{"compound": "interfacial N dangling bond backed by three Ga, with F added, in SiO2 on the polar faces of GaN", "system": "1.1 Å into the GaN from interface 2, the N face, (000-1), of GaN against SiO2", "method": "HISS", "remark": "one site in one model; the site was built around H, so may be tight; a lower structure may be missing; not checked against measurements", "binding energy (positive if bound) relative to a free F atom (charge 0 before and after) [eV]": 2.13, "binding energy (positive if bound) relative to a free F atom (Fermi level at the VBM of GaN) [eV]": 2.13, "binding energy (positive if bound) relative to a free F atom (Fermi level at mid-gap of GaN) [eV]": 2.13}